Simulation summary

HSE06 hybrid DFT predicts that Ga on Al's site next to a vacancy of O in α-Al2O3 in R-3c (net spin 0 μB at charge 0 and 1 μB at charge -1) has a mass-weighted atomic displacement between the relaxed 0 and -1 charge states of 2.79 amu^½ Å and a maximum displacement of any atom between the q = 0 and q = -1 geometries of 0.26 Å.

r2SCAN+rVV10 gives the reaction Zn(CH3)2(g) → ZnCH3* + CH3* (dissociative adsorption; ZnCH3 goes to the P atom and CH3 to the In atom) at two bonded surface atoms (bare In and bare P) on bare InP(111)A(2×2) slab (lateral cell area of 1.80 nm²) a net Bader charge of the reacting In atom at the saddle point of 0.95 e, a net Bader charge of the reacting P atom at the saddle point of -0.92 e, a net Bader charge of the reacting Zn atom at the saddle point of 0.83 e and a net Bader charge of the reacting C atom at the saddle point of -0.48 e.

r2SCAN meta-GGA gives Mg at the [1-10]-tilt Σ11 (113) symmetric grain boundary in fcc Rh (solute in place of Rh, solute density per area 2.78 nm⁻²) a minimum Mg–Rh separation of 2.70 Å, a Q_Bader of solute Mg of 1.61 e and a grain boundary expansion relative to the clean boundary, measured along the boundary normal of 0.03 Å.

RPBE//rev-vdW-DF2 predicts that the reaction Zr(C2H4)Cp2Cl* → ZrCp2Cl* + C2H4* on Al-terminated D023-ZrAl3(110) (remark: this method puts whole depositions too far uphill) has a ΔE_rxn (species adsorbed separately) of -0.45 eV.

r2SCAN ΔSCF on r2SCAN+rVV10 geometries predicts that a surface O atom (bonded to 2 Pt, and to Ru of the adsorbate; 0.3 Å above the adsorbate-free surface's top heavy atom) beside the adsorbed product of the step Ru(dmbd)(CO)3 → Ru(dmbd)(CO)2* + CO* (dmbd = 2,3-dimethylbutadiene) on Pt(111)-(2×2) with 0.25 ML of O in fcc sites (adsorbate coverage of 0.94 per nm²) (remark: its lab check passed, but had no case like this; the program warned about the relaxation's electronic state; the product may have lower forms) has an O 1s core-level binding energy (CLBE, Fermi-level reference, aligned to one measured peak) of 529.58 eV.

HSE06 on r2SCAN+rVV10 geometries gives ZrO2:Y (Pca2₁, 12.5% cation-site substitution, 3.12% of O sites vacant for charge balance) ((001) film, 0% biaxial strain, one Zr28Y4O62 SQS) (remark: not checked against measurements; a more distorted form of the stress-free polar phase is lower) a calculated electronic band gap (counting any defect levels) of 4.96 eV.

rev-vdW-DF2 predicts that an ordered monolayer of the phosphonic acid C10H6F17O3P (R-PO(OH)2 → RPO3H* + H*, R = 1H,1H,2H,2H-perfluorodecyl, H* on a surface anion) on uncoated GaN(10-10) substrate (2.43 × 10¹⁴ molecules/cm², 2 per cell) (remark: not checked against measurements; protons moved, so the layer isn't quite the equation's product) has an energy change per molecule on reaction of the gas with the uncoated surface (negative if energy is released) of -5.69 eV and a monolayer formation energy per unit area from the uncoated surface and the gas (negative if favourable) of -13.9 eV/nm².

r2SCAN on HSE06 geometries gives W_Hf-Sc_Hf in monoclinic hafnium dioxide (charge +2, spin 1/2, about C1 symmetry, nucleus: W with 7 O at 1.85 to 2.25 Å, part of the defect, 3.66 Å from the atom with the most spin) (remark: transition-metal guests' couplings missed their lab check; the isotropic part lacks core polarization; in a test radical the isotropic part was over 25% off the all-electron value) an anisotropic ¹⁸³W hyperfine coupling constant b (A∥ = a + 2b) of 0.15 MHz.

rev-vdW-DF2 predicts that N2H4* dissociation to 2 NH2* on the Mo(110) surface covered with 12.5 CO per nm² (lateral cell area: 1.12 nm²) (remark: this method missed its lab check on clean surfaces' barriers; any barrier to entering the layer is left out) has a transition-state energy referenced to the vapor-phase reactant of -0.34 eV.

r2SCAN ΔSCF on r2SCAN+rVV10 geometries predicts that a Cl atom (in Cl3Hf; bonded to Hf; Cl-Hf 2.30 Å; one of 2 alike) of the adsorbed product of the step HfCl4 → HfCl3* + Cl* on hydroxyl-free, siloxane-reconstructed α-quartz SiO2(0001) surface (adsorbate coverage of 0.70 per nm²) (remark: not checked against measurements; the product may have lower forms) has a ΔBE(Cl 2p3/2) vs. Cl bonded to Hf in HfCl4(g) of -1.57 eV, an initial-state contribution to the Cl 2p3/2 core-level shift relative to Cl bonded to Hf in gas-phase HfCl4 of -0.83 eV and a final-state contribution to the Cl 2p3/2 core-level shift relative to Cl bonded to Hf in gas-phase HfCl4 of -0.74 eV.

r2SCAN with a full core hole predicts that an O atom (neighbours In at 2.13 Å (which has 6 O), In at 2.14 Å (6 O), In at 2.14 Å (6 O), In at 2.30 Å (6 O)) in amorphous indium gallium oxide with an atomic In:Ga ratio of 3:1 (no defects, quench #5, broadening = 1 eV, energy calibrated to expt. ZnO peak) (remark: such values missed their lab check; a learned potential made the glass) has an onset energy of the oxygen K-edge NEXAFS spectrum at the 0.25 Mb level of 531.65 eV, a centroid energy of the O K-edge absorption spectrum between 528 and 548 eV of 538.30 eV, an energy position of peak 1 of 2 in the O K-edge X-ray absorption near-edge structure of 533.1 eV and a position of the 2nd of 2 oxygen K-edge absorption peaks of 538.6 eV.

r2SCAN molecular dynamics predicts that a knocked-on indium atom in ordered In0.5Ga0.5As (CuAu-type ordered zincblende, As_4 first-neighbour shell, 144 atoms, T = 0 K, direction about 3° from [100] and 56° to the closest bond, passing 1.9 Å from the As atom 4.5 Å ahead) has a largest single-atom E_kin excluding the struck atom, following a recoil of 18.8 eV of 4.7 eV and a largest single-atom E_kin excluding the struck atom, following a recoil of 20.6 eV of 6.1 eV.

r2SCAN meta-GGA predicts that Cl solute atom at the [1-10]-axis Σ3 symmetric tilt CSL boundary on the (111) plane of bcc W (solute coverage of one atom per 0.70 nm²) (remark: only its sign was checked against measurements) has a Rice-Wang strengthening energy per solute atom (positive = strengthening, negative = embrittling), solute in its most stable site on either fracture surface of -4.99 eV and a ΔW_sep (solute at its lowest-energy fracture-surface site) of -1.15 J m-2.

LAK ΔSCF on r2SCAN geometries gives an In atom (neighbours O at 2.03, 2.05, 2.07 and 2.07 Å; nearest metal Zn at 3.27 Å; 2.26 Å from the defect) at an O vacancy (charge +2; the missing O was bonded to 2 In, 1 Ga and 1 Zn; nearest metals Ga at 2.1 Å, In at 2.3 Å, Zn at 2.6 Å, In at 3.1 Å and Zn at 3.3 Å) in amorphous 1:2:1 indium-gallium-zinc oxide (remark: not checked against measurements; a learned potential made the glass; without the cell's charged background, about 0.2 eV higher per unit of positive charge) a core-electron binding energy shift ΔCEBE of In 3d from the In mean in the defect-free film of 0.55 eV.

HSE06 hybrid DFT predicts that As on O's site in monoclinic ZrO2 in P21/c (on the O site with 3 Zr neighbours at a mean 2.09 Å, net spin 1 μB at charge 0 and 0 μB at charge -1) (remark: it has rearranged away from the named sites; one charge is never the lowest (negative U); such energies were too low in their lab check) has a vertical PL energy, conduction band electron captured by the defect at q = 0 of 0.99 eV and a vertical photoionization energy for electron emission from charge state -1 of 2.79 eV.

HISS predicts that V_O defect in amorphous Ga-Zn oxide, Ga/Zn = 5/1 (174-atom supercell, sample 4, E_F at the CBM, referenced to ½O2) (remark: a learned potential made the glass; not checked against measurements) has a formation energy at the most stable site in charge state +2 of 4.53 eV.

RPBE at r2SCAN's lattice predicts that F_i in bixbyite indium sesquioxide (charge 0, C1 symmetry, local vibrational mode: the 2nd highest of 2, in a phonon gap) (remark: its lab check passed, but had no case like this) has a harmonic frequency ω of 273 1/cm.

r2SCAN+rVV10 on rev-vdW-DF2 geometries gives an ordered monolayer of the alcohol C4H10O (R-OH → RO* + H*, R = butyl, H* on a surface anion) on uncoated AlN(10-10) substrate (2.59 × 10¹⁴ molecules/cm², 2 per cell) (remark: not checked against measurements) an energy change per molecule on reaction of the gas with the uncoated surface (negative if energy is released) of -3.64 eV.

r2SCAN meta-GGA gives the V_Co–N complex in CoSi (cobalt monosilicide) in P2_13, no. 198 (N adjacent to 3 Si and 1 Co) a d_min(N-Si) of 1.74 Å, a d_min(N-Co) of 1.94 Å and a N offset from the closest perfect-lattice Co position (a vacancy) of 1.09 Å.

r2SCAN meta-GGA predicts that Pd interstitial migration in ZnO (zinc(II) oxide) (path: the lowest for long-range travel within one plane, charge +1) (remark: a rival form or path lies close; the supercell may bias an open shell's anisotropy; not checked against measurements) has a rate of change of the diffusion barrier with equibiaxial tensile strain in the (001) plane of -50 meV/%, a minimum strain derivative of the migration barrier over orientations, uniaxial stress along [100] (tensile strain positive) of -37 meV/% and a maximum strain derivative of the migration barrier over orientations, uniaxial stress along [100] (tensile strain positive) of 33 meV/%.

DFT (PBEsol) predicts that diffusion of the pair of substitutional Al and a vacancy on Si sites along the (131) twin boundary in C54 TiSi2 (with a the shortest axis and c the longest) (remark: not checked against measurements) has an E_seg relative to the same defect in bulk TiSi2 (negative = bound) of -1.45 eV.

r2SCAN+rVV10//rev-vdW-DF2 gives the reaction Al(CH3CH(CH2)CH3)2* → Al(CH3CH(CH2)CH3)* + CH3CH(CH2)CH3* on Al/Ru-terminated RuAl(110) (remark: the same calculation in rev-vdW-DF2 missed its lab check; the slab's lower magnetic state isn't used) a forward activation barrier from the adsorbed reactant of 0.17 eV.

HSE06 ΔSCF on r2SCAN geometries gives a Zn atom (neighbours O at 1.86, 1.90, 2.02 and 2.13 Å; nearest metal Zn at 2.91 Å) in amorphous gallium zinc oxide with an atomic Ga:Zn ratio of 1:2 (defect-free, melt-quenched sample 3) (remark: not checked against measurements; a learned potential made the glass) a core-electron binding energy shift ΔCEBE of Zn 2p from the Zn mean in the defect-free film of -0.60 eV.

B2GP-PLYP-D3(BJ)//ωB97X-D3(BJ) gives the gas-phase dissociation PdF(hfac) → PdF + hfac (hfac: hexafluoroacetylacetonato) (remark: not checked against measurements) an energy required to break the bond at T = 0 K of 2.97 eV.

r2SCAN meta-GGA gives MgAl2O4 (magnesium aluminum oxide) in Fd-3m, no. 227 (spinel-type structure, shear on the (111) plane in the [-1-12] direction, remaining stresses relaxed to zero) an ε_⊥ (normal to the slip plane) at shear strain γ = 21% of 1.5 %.

r2SCAN+rVV10 + harmonic transition-state theory on rescaled r2SCAN geometries and vibrations predicts that C interstitial migration in MoN (molybdenum mononitride) in Pnma, no. 62 (C on the N site with that atom kicked out in the ground state, along the fastest diffusion direction, [001]) (remark: not checked against measurements; a lower path may have been missed; most of the impurity would be trapped at vacancies, so a measured diffusivity would be lower; reaching this path from the most stable site may cost more) has a log₁₀ D (D in m²/s) at 100 °C of -49.8, a log₁₀ D (D in m²/s) at 400 °C of -30.5, a log₁₀ D (D in m²/s) at 800 °C of -21.5, an apparent activation energy of the diffusion coefficient at 400 °C of 3.21 eV and a log₁₀[D₀/(m² s⁻¹)] at 400 °C of -6.4.

ωB97M-V/C-PCM//B3LYP-D4 with no outer waters and a literature proton hydration energy predicts that the aqueous equilibrium [TiO(C2H3O2)2(H2O)2] ⇌ [Ti(C2H3O2)2(OH)3]⁻ + H⁺ (ligand, in any protonation state: acetate) (remark: the same calculation in ωB97M-V/SMD missed its lab check) has a −log K_a at 25 °C of 2.2.

r2SCAN with semicore states gives an O atom (bonded to 2 In and 1 Ga at 1.91 to 2.15 Å) in amorphous 2:1:2 indium-gallium-zinc oxide (defect-free, melt-quenched sample 6) (remark: such values missed their lab check; a learned potential made the glass; the sign means little, as η is near 1) a C_Q(¹⁷O) of -2.79 MHz.

r2SCAN+rVV10 with HSE06 band edges gives Ru_i in InSb (indium(III) antimonide) (remark: a lower state may be missing; a further charge may be stable; a charge may not be stable; the guest may have taken a host atom's site; this method missed its lab check) a highest stable charge q of 2 e.

rev-vdW-DF2 gives In_Si in free-standing monolayer WSi2N4 (remark: a shallow level, mostly set by the cell's size; depends on the cell's size; such values missed their lab check) an E(0/-) - E_VBM of 0.41 eV, an E_CBM - E(0/-) of 1.67 eV and an absolute (0/-1) transition level (vacuum level = 0) of -4.94 eV.

HSE06 (relaxed in HSE06) + transition-state theory with r2SCAN prefactors predicts that an interstitial N2 molecule in a-InGaZnO of composition In:Ga:Zn = 3:1:1 (mean over sites next to voids) (remark: a learned potential made the glass; not checked against measurements; a lower hop is often missed; one hop doesn't show how mobile it is) has a lg of the lowest-barrier N2 hop rate in s⁻¹ at 100 °C and charge 0 of -17.9, a lg of the lowest-barrier N2 hop rate in s⁻¹ at 250 °C and charge 0 of -9.3 and a lg of the lowest-barrier N2 hop rate in s⁻¹ at 400 °C and charge 0 of -4.5.

harmonic transition-state theory on rev-vdW-DF2 predicts that surface decomposition of CH2CH* to CH2C* + H* on the Al termination of Ni2Al3(10-11) (remark: this method missed its lab check on barriers) has a log10 of the rate constant of the forward reaction in s⁻¹ at 200 °C of 6.2, a log10 of the rate constant of the forward reaction in s⁻¹ at 300 °C of 7.4, a log10 of the rate constant of the forward reaction in s⁻¹ at 400 °C of 8.3 and a log10 k_b (s⁻¹ per site, unit coverages) at 300 °C of 4.1.